Simulation summary

formula  case  functional  remark  result
gaseous Ti(NHMe)4  name: tetrakis(methylamido)titanium  ωB97M-V//ωB97X-D3(BJ)  -  change in the cation's energy on relaxing from the neutral's geometry -0.79 eV
gaseous BFCl  name: chlorofluoroboron  ωB97M-V//ωB97X-D3(BJ)  -  change in the cation's energy on relaxing from the neutral's geometry -1.66 eV; change in the anion's energy on relaxing from the neutral's geometry -0.60 eV
gaseous GeH2(PMe3)  name: dihydrido(trimethylphosphine)germanium  ωB97M-V//ωB97X-D3(BJ)  -  change in the cation's energy on relaxing from the neutral's geometry -0.76 eV
gaseous OiPr  name: isopropoxyl radical  ωB97M-V//ωB97X-D3(BJ)  -  change in the cation's energy on relaxing from the neutral's geometry (the cation is rearranged) -4.51 eV; change in the anion's energy on relaxing from the neutral's geometry -0.18 eV
gaseous SiMeF3  name: trifluoro(methyl)silane  ωB97M-V//ωB97X-D3(BJ)  -  change in the cation's energy on relaxing from the neutral's geometry -1.30 eV
gaseous AlMe2(OCH2CF3)  name: dimethyl(2,2,2-trifluoroethoxo)aluminium  ωB97M-V//ωB97X-D3(BJ)  -  change in the cation's energy on relaxing from the neutral's geometry (the cation is rearranged) -1.15 eV
gaseous NiHCl  name: chlorohydridonickel  ωB97M-V//ωB97X-D3(BJ)  -  change in the cation's energy on relaxing from the neutral's geometry (the cation is rearranged) -2.99 eV; change in the anion's energy on relaxing from the neutral's geometry -0.23 eV
gaseous CMe2  name: dimethylcarbon  ωB97M-V//ωB97X-D3(BJ)  a ground state's spin is unsure  change in the cation's energy on relaxing from the neutral's geometry -0.74 eV
gaseous Zn(NHMe)2  name: bis(methylamido)zinc  ωB97M-V//ωB97X-D3(BJ)  -  change in the cation's energy on relaxing from the neutral's geometry -0.27 eV
gaseous SnO(OH)2  name: dihydroxooxotin  ωB97M-V//ωB97X-D3(BJ)  -  change in the cation's energy on relaxing from the neutral's geometry -0.43 eV; change in the anion's energy on relaxing from the neutral's geometry -1.23 eV
gaseous HfCl2(NMe2)  name: dichloro(dimethylamido)hafnium  ωB97M-V//ωB97X-D3(BJ)  -  change in the cation's energy on relaxing from the neutral's geometry -0.19 eV; change in the anion's energy on relaxing from the neutral's geometry -0.06 eV
gaseous Ru(CO)2(PF3)  name: dicarbonyl(trifluorophosphine)ruthenium  ωB97M-V//ωB97X-D3(BJ)  -  change in the cation's energy on relaxing from the neutral's geometry -0.85 eV; change in the anion's energy on relaxing from the neutral's geometry -0.36 eV
gaseous PhCN  name: benzonitrile  ωB97M-V//ωB97X-D3(BJ)  -  change in the cation's energy on relaxing from the neutral's geometry -0.13 eV
gaseous AlMe(NEtMe)  name: (ethylmethylamido)(methyl)aluminium  ωB97M-V//ωB97X-D3(BJ)  -  change in the cation's energy on relaxing from the neutral's geometry -1.24 eV; change in the anion's energy on relaxing from the neutral's geometry -0.30 eV
gaseous IF  name: iodine monofluoride  ωB97M-V//ωB97X-D3(BJ)  -  change in the cation's energy on relaxing from the neutral's geometry -0.07 eV; change in the anion's energy on relaxing from the neutral's geometry -0.91 eV
gaseous GeCl2(OEt)  name: dichloro(ethoxo)germanium  ωB97M-V//ωB97X-D3(BJ)  -  change in the cation's energy on relaxing from the neutral's geometry -1.17 eV; change in the anion's energy on relaxing from the neutral's geometry -1.11 eV
gaseous InF3(NHMe2)  name: (dimethylamine)trifluoroindium  ωB97M-V//ωB97X-D3(BJ)  -  change in the cation's energy on relaxing from the neutral's geometry (the cation is in loosely held pieces) -2.34 eV
gaseous SnF4(AsH3)  name: (arsine)tetrafluorotin  ωB97M-V//ωB97X-D3(BJ)  -  change in the cation's energy on relaxing from the neutral's geometry (the cation is in loosely held pieces) -1.95 eV; change in the anion's energy on relaxing from the neutral's geometry (the anion is in loosely held pieces) -1.38 eV
gaseous Cu(OAc)2  name: bis(acetato)copper  ωB97M-V//ωB97X-D3(BJ)  spin-contaminated  change in the cation's energy on relaxing from the neutral's geometry -0.58 eV
gaseous RhMeCl  name: chloro(methyl)rhodium  ωB97M-V//ωB97X-D3(BJ)  -  change in the cation's energy on relaxing from the neutral's geometry -0.13 eV; change in the anion's energy on relaxing from the neutral's geometry -0.49 eV
gaseous AlMe(nBu)  name: butyl(methyl)aluminium  ωB97M-V//ωB97X-D3(BJ)  -  change in the cation's energy on relaxing from the neutral's geometry -1.07 eV; change in the anion's energy on relaxing from the neutral's geometry -0.40 eV
gaseous TiI3  name: titanium triiodide  ωB97M-V//ωB97X-D3(BJ)  -  change in the cation's energy on relaxing from the neutral's geometry -0.16 eV; change in the anion's energy on relaxing from the neutral's geometry -0.49 eV
gaseous SiH3F  name: fluorosilane  ωB97M-V//ωB97X-D3(BJ)  -  change in the cation's energy on relaxing from the neutral's geometry (the cation is in loosely held pieces) -1.47 eV
gaseous Zr(NMe2)(OH)  name: (dimethylamido)(hydroxo)zirconium  ωB97M-V//ωB97X-D3(BJ)  a ground state's spin is unsure; spin-contaminated  change in the cation's energy on relaxing from the neutral's geometry -0.28 eV; change in the anion's energy on relaxing from the neutral's geometry -0.15 eV
gaseous PdOF  name: fluorooxopalladium  ωB97M-V//ωB97X-D3(BJ)  -  change in the cation's energy on relaxing from the neutral's geometry -0.11 eV; change in the anion's energy on relaxing from the neutral's geometry -0.07 eV
gaseous SiF2Br2  name: dibromodifluorosilane  ωB97M-V//ωB97X-D3(BJ)  -  change in the cation's energy on relaxing from the neutral's geometry -0.49 eV
gaseous AsI2  name: arsenic diiodide  ωB97M-V//ωB97X-D3(BJ)  -  change in the cation's energy on relaxing from the neutral's geometry -0.07 eV
gaseous SbH2(NHMe)  name: dihydrido(methylamido)antimony  ωB97M-V//ωB97X-D3(BJ)  -  change in the cation's energy on relaxing from the neutral's geometry -0.75 eV
gaseous AsH2  name: arsenic dihydride  ωB97M-V//ωB97X-D3(BJ)  -  change in the cation's energy on relaxing from the neutral's geometry 0.00 eV; change in the anion's energy on relaxing from the neutral's geometry 0.00 eV
gaseous Si(OtBu)  name: (tert-butoxo)silicon  ωB97M-V//ωB97X-D3(BJ)  -  change in the cation's energy on relaxing from the neutral's geometry -0.49 eV; change in the anion's energy on relaxing from the neutral's geometry -0.14 eV
gaseous TiCl3(NHMe)  name: trichloro(methylamido)titanium  ωB97M-V//ωB97X-D3(BJ)  the ion is at best metastable  change in the cation's energy on relaxing from the neutral's geometry -0.66 eV
gaseous NEt3  name: triethylamine  ωB97M-V//ωB97X-D3(BJ)  -  change in the cation's energy on relaxing from the neutral's geometry -0.63 eV